## GeSSe [P-3m1, no. 164], neutral sulfur-on-germanium antisite (next to 6 Se), supercell of 54 atoms
PBE+D3(BJ) results
near-Fermi-level density of states (DOS, window half-width ≈ 0.4 eV): 0.203 states/eV per atom